{"formula": "Se2 Sn1", "sg": "Pa-3, cubic", "xc": "optB88-vdW", "energy relative to the octahedral (1T) structure [meV/atom]": 33.88}
{"formula": "CrTe2", "sg": "Pa-3", "xc": "rSCAN", "remark": "doubtful: it includes the strain energy of another functional's geometry", "energy relative to the octahedral (1T) structure [meV/atom]": 61.01}
{"formula": "Hf1 S2", "sg": "Pa-3, cubic", "xc": "revTPSS", "remark": "doubtful: it includes the strain energy of another functional's geometry", "energy relative to the octahedral (1T) structure [meV/atom]": 274.1}